Computed values

Task: estimate the r2SCAN+rVV10 result for a free-standing (101) slab of tetragonal (P42/nmc) HfO₂ with 5 cation layers (indexed using lattice parameters 3.6, 3.6 and 5.2 Å, applied biaxial strain of -1.5%, nothing adsorbed) (remark: not checked against measurements).
Answer: in-plane normal stress of the equally strained bulk along the 7.02 Å lattice vector (positive in tension) -3.64 GPa, in-plane σ_bulk perpendicular to the 7.02 Å cell edge at the same strain (σ > 0 in tension) -1.50 GPa, unsigned in-plane shear stress of the strain-matched bulk in the direction of the 7.02 Å cell edge 0.00 GPa, surface stress f along the 7.02 Å cell axis (f > 0 for tension) 5.30 N/m, surface stress f⊥ (perpendicular to the 7.02 Å cell edge, positive for tension) 4.39 N/m and absolute value of the shear surface stress τxy with x parallel to the 7.02 Å lattice vector 0.02 N/m